[PET-OMAD-S (machine-learned potential)] PbZn4S3Se2 (I4mm): lowest optical-branch frequency at the BZ center (negative for an imaginary mode) = 13.88 cm^-1
[rev-vdW-DF2] PbSnTe2 (P-1): conduction-band effective mass = 0.18 m_0
[r²SCAN+D3(BJ)] NbMo2S3Se3 (P3m1), uniaxially strained by +1% along [1-100], zero transverse strain: calculated band-gap energy = 0.00 eV
[GAM] LiCuAg3Zn4 (Imm2): volume per atom = 16.2 Å3/atom
[r2SCAN] Pd2AlSn (P21/c), -0.8% strain applied along the [001] axis: longest Al bond length in the first coordination shell = 3.060 angstrom, average lateral strain = 0.310 %
[PBEsol] Co6PtNi (Pmm2): volume per atom = 11.1 Å3/atom
[r²SCAN+rVV10] Co2N (Pbcn): DOS near E_F (about ±0.4 eV) = 0.925 states/eV per atom
[MS0] TaSi2 (Pnma), on the lattice of MoSi2: calculated band-gap energy = 0.00 eV; vs measured: unstrained TaSi2 (P6222): band gap 0 eV (a metal, no gap)
[MACE-MPA-0 (machine-learned potential)] TiNbCo4Ag2 (P-4m2): lowest optical-branch frequency at the BZ center (negative for an imaginary mode) = 85.76 cm^-1
[vdW-DF-cx] Mg2AgAlTe4 (I-42m), -1% biaxial strain in the (100) plane: harmonic average of the effective mass of holes over crystal directions = 0.421 m_0
[PBEsol] MoRu8 (I4/mmm): density ρ = 12.29 g cm⁻³, average nearest-neighbor distance = 2.659 angstrom, a-axis lattice constant = 8.038 angstrom, c lattice constant = 3.782 angstrom, average Ru-site bond length (12 nearest neighbors) = 2.676 angstrom
[PBEsol] CeCoSb2 (P4/nmm): DOS near E_F (about ±0.2 eV) = 0.993 states/eV per atom, spin polarization near E_F = -8.04 %, max. atomic spin moment m_s = 1.001 Bohr magnetons